DFT results

the second intermediate in the aqueous cleavage of the Sn-O bond of Sn(OH)3-OGa(OH)2(H2O) (a cluster model of an oxide of In, Ga, Zn or Sn, such as IGZO or ITO) by HF with H3O⁺, 3 further explicit waters, etchant at 1 mol/L, its parts already together, a path on which the metal first binds the new group; at this point: with the bond whole and a new group other than water on the metal | ωB97M-V/SMD//B3LYP-D4 | Sn-O Wiberg bond order (bond to the leaving group): 0.23